{"formula": "Al₄Ga₃P₆As", "sg": "No. 160", "case": "Ge_Ga center (next to 4 P), substitution level 1/9", "xc": "GGA-PBEsol", "remark": "doubtful", "net magnetic moment of the simulation cell (spin only) [Bohr magnetons]": 0.374, "largest single-site spin moment (m_max) [Bohr magnetons]": 0.050}
{"formula": "LiBSe2", "sg": "I-42d", "xc": "r2SCAN+D3(BJ)", "remark": "doubtful: it includes the strain energy of another functional's geometry", "formation energy from the elements [eV atom⁻¹]": -0.67}
{"formula": "VNbO₄ (vanadium niobium oxide)", "sg": "No. 88", "case": "(001) slab, 5.1-Å-thick slab", "xc": "HISS", "remark": "doubtful: it includes the strain energy of another functional's geometry", "surface energy γ [J m-2]": 0.63}
{"formula": "ordered Cs₂Zn₀.₅Cd₀.₅SbH", "sg": "No. 6", "xc": "r²SCAN", "mixing energy relative to Cs₂CdSbH and Cs₂ZnSbH in the P21/m structure [meV/atom]": 5.040}
{"formula": "intermetallic ScTiNi₂(110)", "sg": "No. 123", "case": "6.4-Å-thick slab", "xc": "BEEF-vdW", "electron work function [eV]": 3.76}
{"formula": "ordered LiIn₀.₅Ga₀.₅Te₂", "sg": "No. 82", "case": "neutral Ga_Li center (site 2 of 2), 40-atom host supercell", "xc": "GW (G₀W₀@r2SCAN)", "remark": "doubtful", "theoretical largest eigenvalue gap in the neighborhood of the Fermi level [eV]": 1.498}
{"formula": "V₂S (vanadium sulfide)", "sg": "No. 129", "case": "two-dimensional (2D) nanosheet, layer number N = 1", "xc": "r2SCAN+D3(BJ)", "theoretical electronic band gap [eV]": 0.00}
{"formula": "CrN (chromium nitride)", "sg": "No. 139", "measured": "CrN (phase not stated): ordered moment 2.4 μB (for Cr, 77 K)", "xc": "TASK", "largest single-site spin moment (m_max) [Bohr magnetons]": 2.883}
{"formula": "Ca3SiO", "sg": "Pm-3m", "case": "As substituting for Si, 1 in 7", "xc": "BEEF-vdW", "theoretical electronic gap between occupied and empty levels [eV]": 0.000}
{"formula": "IrPdSi₂ (iridium palladium silicide)", "sg": "No. 26", "case": "(010) slab, 18.2-Å-thick slab", "xc": "MVS", "DOS within ~0.2 eV of E_F [states/eV per atom]": 0.189}
{"formula": "Zr₄NbC₅ (zirconium niobium carbide)", "sg": "No. 166", "case": "neutral Vac_C center (site 2 of 3), 30-atom host supercell, chemical potentials taken from the elemental phases", "xc": "r²SCAN", "energy of formation [eV]": 1.20}
{"formula": "In₂GaAl₃Sb₆ (indium gallium aluminum antimonide)", "sg": "No. 115", "case": "neutral Vac_In center, 24-atom host supercell, chemical potentials taken from the elemental phases", "xc": "GGA-PBEsol", "energy of formation [eV]": 2.44}
{"formula": "1T-TiTe2", "sg": "P-3m1", "case": "Sb substituting for Ti, 1 in 9", "xc": "rVV10", "energy of substitution [eV]": 2.34}
{"formula": "Sr₂LaInTe₄ (strontium lanthanum indium telluride)", "sg": "No. 10", "case": "I_Te center (next to 2 In, 1 La and 3 Sr), substitution level 1/16", "xc": "r²SCAN", "lattice parameter a [angstrom]": 8.052, "unit-cell edge length b [angstrom]": 4.703, "lattice constant c [angstrom]": 8.331, "average nearest-neighbor distance at the 6-coordinate dopant site [angstrom]": 3.479, "volume change per atom [%]": 0.040}
{"formula": "Ca2Sc2Sb2P", "sg": "I4/mmm", "case": "neutral P-on-Sb antisite, 35-atom cell, from the pure elements", "xc": "HSE", "remark": "doubtful: it includes the strain energy of another functional's geometry", "energy of formation [eV]": 0.14}
{"formula": "Pb2Sn2SeTe3", "sg": "C2/m", "case": "Cl substituting for Te (next to 4 Pb and 2 Sn), 16.7% Cl", "xc": "r²SCAN", "remark": "doubtful: the k-mesh, or the interpolation on it, may be too coarse", "average nearest-neighbor distance at the 6-coordinate dopant site [angstrom]": 3.208}